First-principles data

| compound | case | method | remark | result |
|---|---|---|---|---|
| amorphous SiO₂ surface at a coverage of 4.1 OH per nm² | C atom (in C7H9O2Si; bonded to 2 C and Si) of the adsorbed product of the step O-SiPh(OMe)2* + H2O → O-SiPh(OH)(OMe)* + MeOH (earlier: SiPh(OMe)3 binds at O-H and loses OMe as MeOH), coverage 0.69 × 10¹⁴ cm⁻² | r2SCAN ΔSCF on r2SCAN+rVV10 geometries | its lab check passed, but had no case like this; one small patch, and a learned potential made the glass; the surface is metastable, as it has a lower form; the product may have lower forms | C 1s BE (vs. E_vac of the adsorbate-free surface, one-point calibration to experiment) 289.59 eV |
| Ru(0001), with a quarter layer of O in hcp hollows (2×2) | C atom (bonded to 2 H and 2 C; one of 2 alike) of intact adsorbed trimethyl(pyrrolidino)silane, coverage 0.99 per nm² | r2SCAN ΔSCF on r2SCAN+rVV10 geometries | its lab check passed, but had no case like this | C 1s core-level binding energy relative to E_F (calibrated against one experimental peak) 284.58 eV |